Computed values

## a Ge vacancy near the interface of SiO2 on Si0.5Ge0.5(001) strained to Si, 4.9 Å into the Si0.5Ge0.5 from interface 2, at a site bonded to 2 Ge + 2 Si
HSE06 results
remark: one site in one model; not converged with the cell's size; this method missed its lab check
transition level above valence band of Si0.5Ge0.5 (0/-1): 0.17 eV
transition level below conduction band of Si0.5Ge0.5 (0/-1): 0.57 eV
transition level above valence band of amorphous SiO2 (0/-1): 4.85 eV
transition level below conduction band of amorphous SiO2 (0/-1): 2.62 eV

## Si vacancy with added 3 H near the interface of pseudomorphic Si0.5Ge0.5 on Si(001), depth in Si = 3.4 Å, relative to interface 1
r2SCAN results
remark: one site in one model; one charge is only metastable; the same calculation in HSE06 missed its lab check
transition level above valence band of Si0.5Ge0.5 (+1/0): -0.41 eV